First-principles data

When trigonal ZrPt2SSe5 (P3m1, #156) is calculated with r2SCAN+rVV10, the mean atomic volume is 22 Å3/atom.
We ran MACE-MPA-0 (machine-learned potential) on CrCo2Ni9 (P4/mmm) and found that its bulk modulus K is 212 GPa.